Calculations on the initial uptake of bis(2,4-dimethylpentadienyl)ruthenium after the inhibitor bis(dimethylamino)dimethylsilane (100 Pa; a layer with a one-molecule gap in each cell wherever it stays) on bare Ru(0001) vs. a-SiO2 (4.1 OH/nm²) (precursor pressure at the surface 10 Pa) with transition-state theory on optB88-vdW//r2SCAN+rVV10 (no better than guessing on published processes) (remark: r2SCAN+rVV10 missed its lab check on sticking probabilities; first steps on ideal surfaces, not a film's selectivity; one patch of a glass that a learned potential made; the slab has a lower form; this approach missed its lab check on selectivity; uptake on Ru(0001) may be too high; uptake on SiO2 may be too high) yield a log10 uptake rate on Ru(0001) minus log10 uptake rate on SiO2 at 150 °C of 8.1, a log10 uptake rate on Ru(0001) minus log10 uptake rate on SiO2 at 250 °C of 7.3 and a log10 uptake rate on Ru(0001) minus log10 uptake rate on SiO2 at 350 °C of 6.3.